First-principles data

skippenite (Bi2TeSe2) (R-3m) by r²SCAN+rVV10 => me* 0.18 m0
tellurium dioxide (TeO2) (C2/c) by r²SCAN+rVV10 => me* 0.53 m0
InSe3 (P1) by r²SCAN+rVV10 => me* 0.54 m0
LiCa2AtO6 (R-3) by DFT-r2SCAN => me* 0.99 m0
CrNa3H6 (R-3) by DFT-r2SCAN => me* 0.96 m0
Al2SrBa2As4 (C2/m) by r²SCAN+rVV10 => me* 0.33 m0
Sr6GeO8 (Fm-3m) by DFT-r2SCAN => me* 0.41 m0
TmCs3F6 (P-1) by DFT-r2SCAN => me* 0.49 m0
Sn2Zr3Se8 (C2/m) by r²SCAN+rVV10 => me* 0.46 m0
NdAuO3 (Pbcm) by DFT-r2SCAN => me* 2.60 m0
LiAcVN3 (Cmcm) by DFT-r2SCAN => me* 0.52 m0
AmFrCl6 (R-3m) by r²SCAN+rVV10 => me* 2.70 m0